DFT results

ScRuGa in P-62m, #189 was studied in r²SCAN, where its D(E) averaged from about 0.2 eV below to about 0.2 eV above E_F equals 0.511 states/eV per atom.

Within HSE, Pb2ZnSnTe4 in P4mm, #99 is found to have a ΔH_f of -0.3 eV/atom.

Within r²SCAN, K3WO3F3 in R3 is found to have an ε(0) of 7.

Sn2O in P-3m1 was studied in RPA@r2SCAN, where its ΔH_f equals -0.5 eV/atom.